We ran r²SCAN+rVV10 on Ag2PbSiSe4 (I222) and found that its formation energy is -0.40 eV per atom.
When CeOF$_{2}$ (Pna2$_{1}$, orthorhombic) is calculated with r²SCAN, the formation energy is -3.84 eV per atom.
When CsRbCr$_{2}$Br$_{6}$ (Cc, monoclinic) is calculated with r²SCAN+rVV10, the formation energy is -1.44 eV per atom.
We ran r²SCAN+U on LiMnF$_{4}$ (P2$_{1}$2$_{1}$2, orthorhombic) and found that its formation energy is -2.94 eV per atom.